Computed values

## calcium titanate-type magnesium aluminate, carbon substituting for oxygen (next to 3 Al), C doping level: 4.17%
r2SCAN+D3(BJ) results
calculated E_gap (HOMO-LUMO): 1.447 eV

## MgRu4FeGa2 (P4/mmm)
GGA-PBEsol results
remark: not the ground state
cell length a: 4.202 angstrom
lattice constant c: 6.048 angstrom

## Ba2Ag4Ga3Al (C222), cadmium substituting for silver (site 1 of 3), 1 out of 12
PET-OMat-S (machine-learned potential) results
substitution energy: -0.1 eV

## Sc5GeS4, (110) film, about 12 Å thick ({210} on the underlying cubic axes)
r²SCAN results
calculated E_gap: 0.0 eV